With PBEsol on HSE06 geometries, we obtain for vanadium on the silicon site paired with an interstitial hydrogen atom in 4H-SiC (4H polytype, charge -2, spin 1, on the quasi-cubic site of Si, about Cs symmetry, nucleus: V with 1 H at 1.70 Å and 4 C at 2.05 to 2.10 Å, part of the defect and with the most spin) a spin density integrated over the atom's Voronoi cell of 1.622 electrons.
Calculations on a lone V ad-atom on Ir(111) with r2SCAN+rVV10 (remark: this method missed its lab check on metal adatoms) yield an Eb of the adatom relative to the free atom (negative = bound) of -5.192 eV.
Calculations on a Ga atom (bonded to 4 O; 3.25 Å from the defect) at an O vacancy holding one H (charge -1; as H on metal; the missing O was bonded to 1 In and 2 Ga; nearest metals In at 1.7 Å, Ga at 1.9 Å, Ga at 1.9 Å, Ga at 3.2 Å and Ga at 3.6 Å) in amorphous multicomponent oxide with In, Ga and Zn cations in a mole ratio of 1:4:1 with r2SCAN (remark: not checked against measurements; a learned potential made the glass; metals trap two of the electrons, and in HSE06 such forms are almost never as stable as charge +1; without the cell's charged background, about 0.2 eV higher per unit of positive charge; with the core hole its sign may differ) yield a Ga 1s binding energy shift in the initial-state approximation, relative to the Ga mean in the pristine film of 0.33 eV and a Ga 1s BE shift (initial state only, same atom, defective minus pristine) of 0.17 eV.
With r2SCAN, we obtain for a Ga atom (bonded to 5 O; 3.24 Å from the defect) at interstitial H (charge -1; as H on metal; nearest metals Ga at 1.7 Å, Ga at 1.8 Å, Ga at 2.7 Å, Ga at 3.2 Å and Ga at 3.2 Å) in a-In-Ga-O (cation ratio In:Ga = 1:5) (remark: such values missed their lab check; a learned potential made the glass; usually not the lowest form at this charge) a C_Q(⁷¹Ga) of 18.2 MHz and an electric field gradient asymmetry parameter of 0.20.
Calculations on Ti(CH3)Cl3 adsorbed on Al-terminated γ-TiAl(110) precovered with 6.6 C2H5 per nm² (1.37 nm² cell) with r2SCAN+rVV10//rev-vdW-DF2 (remark: the same calculation in rev-vdW-DF2 missed its lab check on clean surfaces; the surface itself rearranges; an adsorbed state may be short-lived; may include a further rebuilding of the surface; the slab's lower magnetic state isn't used; it binds differently on the clean surface) yield a change in adsorption energy relative to the clean surface (positive = weaker binding) of 2.03 eV.
With r2SCAN+rVV10//rev-vdW-DF2, we obtain for the reaction Co(iPr-amd)2(g) + 2 SiH2Cl2(g) → CoSi2(s) + 2 CH3CH(CH3)NCCH2(g) + 2 CH3CN(g) + C2H4(g) + 3 H2(g) + 4 HCl(g) (iPr-amd: N,N'-diisopropylacetamidinate) (remark: this method missed its lab check, putting depositions too far uphill) a reaction energy (electronic) of 9.20 eV, a ΔG_rxn (200 °C, each gas at 1 bar) of 1.69 eV, a ΔG_rxn (300 °C, each gas at 1 bar) of 0.35 eV and a ΔG_rxn (400 °C, each gas at 1 bar) of -0.98 eV.
With PBEsol on HSE06 geometries, we obtain for yttrium on the zirconium site paired with an interstitial hydrogen atom in monoclinic ZrO2 [P21/c] (charge -1, spin 1/2, about C1 symmetry, nucleus: Zr with 7 O at 2.08 to 2.26 Å, 3.24 Å from the atom with the most spin) (remark: hardly checked against measurements for such a metal; this charge is never the stable one; the orbital term is left out, and may be large; the isotropic part lacks core polarization) an axial hyperfine parameter b of ⁹¹Zr (defined by A∥ = a + 2b) of -5.94 MHz.
With DD-r2SCAN, we obtain for Ir on In's site in bixbyite In2O3 [Ia-3] (on the In site with 6 O neighbours at a mean 2.18 Å, net spin 1 μB at charge +1 and 0 μB at charge 0) a trap level Et − Ev (+/0) of 2.60 eV and a trap depth Ec − Et (+/0) of 0.92 eV.
Calculations on a C atom (bonded to 2 H, O and C) of intact adsorbed BuOH on bare Co(0001) slab (coverage 1.19 per nm²) with RPBE ΔSCF on r2SCAN+rVV10 geometries (remark: its lab check passed, but had no case like this) yield a C 1s binding energy (referenced to the Fermi level, calibrated to one measured line) of 286.43 eV.
With PBEsol on rescaled r2SCAN geometries, we obtain for the Cu-C pair (Cu on Mo's site and interstitial C) in Mo [Im-3m] (108-site supercell, 1.89 Å apart, sharing 4 host neighbours, C beside 5 Mo) (remark: not checked against measurements; the interaction reaches far, so further shells and periodic images may matter) an Eb (positive if bound) of 0.807 eV.
Calculations on an In atom (bonded to 5 O at 2.08 to 2.20 Å) in amorphous In-Ga-Zn oxide (In:Ga:Zn = 3:2:1) (defect-free, quenched sample 4) with r2SCAN with semicore states (remark: such values missed their lab check, which had only other elements; a learned potential made the glass) yield a QCC C_Q for In-115 of 174 MHz.
With r2SCAN, we obtain for an ordered alloy with Pd on 1 of 16 Cu sites in Cu [Fm-3m] (neutral Cu15Pd cell of symmetry Im-3m, in tension along [110], other stresses relaxed) a relative change in volume ΔV/V0 under 10% tensile strain of 1.5 %.